First-principles data

CaCoF6Li (C2/c, No. 15), element: Li | r²SCAN+U | hull distance of the fully Li-depleted structure 6 meV/atom
Be2PtS3 (P-4m2, No. 115) | HSE06 | theoretical VBM–CBM gap 1.8 eV
BiCs3F6 (Fm-3m, No. 225) | r2SCAN | mass per unit volume 4.66 g/cc | cohesive energy (E_coh) 3.75 eV/atom
CsNaNpS3 (Cmcm, No. 63) | r2SCAN | enthalpy of formation -1.6 eV/atom
Sr3BiO3Br3 (Pmm2) | HSEsol | enthalpy of formation -2.1 eV/atom
Ag3NaS2 (C2/m, No. 12) | r²SCAN+rVV10 | compression modulus 35 GPa
K3AuSe2 (R-3c) | PBE | theoretical VBM–CBM gap 2.1 eV
RbVF3 (P63/mmc), transition: Néel | r²SCAN+U fit to orders, Monte Carlo | Néel temperature from energy mapping 103 K; vs lab value: RbVF3 (cubic perovskite, Pm-3m): Néel temperature 130 K
BiCsSr (P4/nmm, No. 129) | r2SCAN | volume 51 Å3/atom
EuFI (Pnma, No. 62) | r²SCAN+rVV10 | maximum local moment m_max 6.72 Bohr magnetons | magnetic polarization J 1.03 T | magnetic energy difference ΔE = E_other − E_FM (lowest-energy other order) 1 meV per magnetic atom
CCsO4Pb (P-6, No. 174) | r2SCAN | volume 17 Å3/atom
CoO2 (I4/m) | r²SCAN+rVV10 | mass per unit volume 4.91 g/cc | energy above the convex hull of competing phases 57 meV/atom | cohesive energy (E_coh) 4.69 eV/atom
Ta3Co2Ni4Ga3 (I4/mmm) | r2SCAN | net magnetization 0.0 μB/atom
F12Fe5Li2 (C2/m, No. 12) | PBE | enthalpy of formation -2.1 eV/atom
Bi4O5Se (C2/c, No. 15) | r²SCAN+rVV10 | mass per unit volume 9.45 g/cc | energy above the convex hull of competing phases 34 meV/atom | cohesive energy (E_coh) 3.91 eV/atom
Ba3BeO6V (P21, No. 4) | a learned potential, on a structure that the potential relaxed and DFT didn't | volume after relaxation with a machine-learning interatomic potential instead of DFT 16.08 Å3/atom | MLIP formation energy (MLIP-relaxed structure, no DFT relaxation) -2.910 eV/atom | MLIP energy above competing phases (MLIP-relaxed structure, no DFT relaxation) 95 meV/atom